DFT results

1. MgMo2O4 (space group Fd-3m): r²SCAN+U energy lowering from the trial's own spin structure to the most stable one found, whether collinear or non-collinear 0.0 meV per magnetic atom, energy gain of noncollinear order at fixed geometry 3.2 meV per magnetic atom, noncollinear (NCL) energy gain ΔE vs. the lowest collinear (CL) state 0.0 meV per magnetic atom, stabilisation energy of non-coplanar magnetic order with respect to the lowest-energy planar or collinear order 0.0 meV per magnetic atom, stabilization energy of the lowest collinear or noncollinear state relative to the ferromagnet 217 meV per magnetic atom, net magnetization μ₀M with unconstrained spin directions 0.00 T
2. FeMoO3 (space group P63/mmc, hexagonal): r²SCAN+U energy lowering from the trial's own spin structure to the most stable one found, whether collinear or non-collinear 0.0 meV per magnetic atom, energy gain of noncollinear order at fixed geometry 2.2 meV per magnetic atom, noncollinear (NCL) energy gain ΔE vs. the lowest collinear (CL) state 0.0 meV per magnetic atom, stabilisation energy of non-coplanar magnetic order with respect to the lowest-energy planar or collinear order 0.0 meV per magnetic atom, stabilization energy of the lowest collinear or noncollinear state relative to the ferromagnet 162 meV per magnetic atom, net magnetization μ₀M with unconstrained spin directions 0.00 T
3. MnFeZr2O5N (space group P31m, trigonal): r²SCAN+U energy lowering from the trial's own spin structure to the most stable one found, whether collinear or non-collinear 14.2 meV per magnetic atom, energy gain of noncollinear order at fixed geometry 17.4 meV per magnetic atom, spin-spin angle θ_ij of the nearest noncollinear pair 120 deg, noncollinear (NCL) energy gain ΔE vs. the lowest collinear (CL) state 13.8 meV per magnetic atom, stabilisation energy of non-coplanar magnetic order with respect to the lowest-energy planar or collinear order 0.0 meV per magnetic atom, stabilization energy of the lowest collinear or noncollinear state relative to the ferromagnet 201 meV per magnetic atom
4. hexagonal FeInO3 (space group P63/mmc, hexagonal): r2SCAN meta-GGA energy lowering from the trial's own spin structure to the most stable one found, whether collinear or non-collinear 9.8 meV per magnetic atom, energy gain of noncollinear order at fixed geometry 17.7 meV per magnetic atom, spin-spin angle θ_ij of the nearest noncollinear pair 120 deg, noncollinear (NCL) energy gain ΔE vs. the lowest collinear (CL) state 9.7 meV per magnetic atom, stabilisation energy of non-coplanar magnetic order with respect to the lowest-energy planar or collinear order 0.0 meV per magnetic atom, stabilization energy of the lowest collinear or noncollinear state relative to the ferromagnet 282 meV per magnetic atom
5. Ag11Mg11Fe3AlO3F39 (space group R3, rhombohedral): r2SCAN meta-GGA energy lowering from the trial's own spin structure to the most stable one found, whether collinear or non-collinear 20.3 meV per magnetic atom, energy gain of noncollinear order at fixed geometry 27.1 meV per magnetic atom, spin-spin angle θ_ij of the nearest noncollinear pair 120 deg, noncollinear (NCL) energy gain ΔE vs. the lowest collinear (CL) state 20.3 meV per magnetic atom, stabilisation energy of non-coplanar magnetic order with respect to the lowest-energy planar or collinear order 0.0 meV per magnetic atom, stabilization energy of the lowest collinear or noncollinear state relative to the ferromagnet 353 meV per magnetic atom
6. Ca2ZnIrO6 (space group P21/c, monoclinic): r2SCAN meta-GGA energy lowering from the trial's own spin structure to the most stable one found, whether collinear or non-collinear 0.0 meV per magnetic atom, energy gain of noncollinear order at fixed geometry 0.0 meV per magnetic atom, noncollinear (NCL) energy gain ΔE vs. the lowest collinear (CL) state 0.0 meV per magnetic atom, stabilisation energy of non-coplanar magnetic order with respect to the lowest-energy planar or collinear order 0.0 meV per magnetic atom, stabilization energy of the lowest collinear or noncollinear state relative to the ferromagnet 31 meV per magnetic atom, net magnetization μ₀M with unconstrained spin directions 0.00 T
7. Na2MnNb2O5 (space group R3m, rhombohedral): r²SCAN+U energy lowering from the trial's own spin structure to the most stable one found, whether collinear or non-collinear 24.0 meV per magnetic atom, energy gain of noncollinear order at fixed geometry 35.8 meV per magnetic atom, spin-spin angle θ_ij of the nearest noncollinear pair 120 deg, noncollinear (NCL) energy gain ΔE vs. the lowest collinear (CL) state 24.0 meV per magnetic atom, stabilisation energy of non-coplanar magnetic order with respect to the lowest-energy planar or collinear order 0.0 meV per magnetic atom, stabilization energy of the lowest collinear or noncollinear state relative to the ferromagnet 281 meV per magnetic atom
8. Bi2Tc2O7 (space group Ima2, orthorhombic): r2SCAN meta-GGA energy lowering from the trial's own spin structure to the most stable one found, whether collinear or non-collinear 0.0 meV per magnetic atom, energy gain of noncollinear order at fixed geometry 0.0 meV per magnetic atom, noncollinear (NCL) energy gain ΔE vs. the lowest collinear (CL) state 0.0 meV per magnetic atom, stabilisation energy of non-coplanar magnetic order with respect to the lowest-energy planar or collinear order 0.0 meV per magnetic atom, stabilization energy of the lowest collinear or noncollinear state relative to the ferromagnet 128 meV per magnetic atom, net magnetization μ₀M with unconstrained spin directions 0.00 T
9. bismuth manganese trioxide (space group P63cm, hexagonal): r²SCAN+rVV10 energy lowering from the trial's own spin structure to the most stable one found, whether collinear or non-collinear 4.4 meV per magnetic atom, energy gain of noncollinear order at fixed geometry 4.4 meV per magnetic atom, spin-spin angle θ_ij of the nearest noncollinear pair 120 deg, noncollinear (NCL) energy gain ΔE vs. the lowest collinear (CL) state 4.4 meV per magnetic atom, stabilisation energy of non-coplanar magnetic order with respect to the lowest-energy planar or collinear order 0.0 meV per magnetic atom, stabilization energy of the lowest collinear or noncollinear state relative to the ferromagnet 37 meV per magnetic atom